First-principles data

| crystal | space group | system | method | remark | result |
|---|---|---|---|---|---|
| monoclinic HfO$_2$ | P2$_1$/c, no. 14 | Ir-for-Hf substitution (IrHf), net spin 1 μB at charge 0 and 0 μB at charge -1 | HISS | such values missed their lab check | E$_{em}$ for electron capture at q = 0 (vertical, if radiative) 2.55 eV; Franck-Condon photoionization energy for electron release from charge -1 4.38 eV |
| complex formation equilibrium NH$_3$ + [Ni(NH$_3$)$_3$(H$_2$O)$_3$]²⁺ ⇌ [Ni(NH$_3$)$_4$(H$_2$O)$_2$]²⁺ + H$_2$O in aqueous medium | - | - | r2SCAN-D4/SMD//B3LYP-D4 with 12 explicit outer waters | the same calculation in ωB97M-V/SMD missed its lab check; the method's mean absolute error on like measurements is 1.9 log units | log K for binding at 25 °C 1.3 |